DFT results

At the PBEsol level, N<sub>4</sub>SnY<sub>2</sub>Zn (space group Pm) shows an average Y-site bond length (4 nearest neighbors) of 2.278 Å.
At the r2SCAN+D3(BJ) level, ordered YOI<sub>0.75</sub>Br<sub>0.25</sub> (space group Cm) shows an average Y-site bond length (4 nearest neighbors) of 2.243 Å.